First-principles data

Q: What does r2SCAN+rVV10 give for the reaction C4H9S* + H2 → BuSH + H* at a full inhibitor layer of butanethiol (bound by BuSH + OH* → C4H9S* + H2O; 5.6 per nm²) on Cu2O(100) with 5.6 bridging OH per nm² (a model of copper's native oxide) (1.43 nm² cell)?
A: The zero-point energy of the transition state less that of the separated reactants is 0.03 eV.

Task: estimate the DFT (r2SCAN) result for Al at the fcc Cu Σ7 (321)[$\bar{1}$11] symmetric tilt GB (Cu-site substitution at the site of greatest compression, GB area per solute 0.96 nm²) (remark: this method missed its lab check).
Answer: solute binding energy relative to a substitutional site in bulk Cu, negative if bound 0.08 eV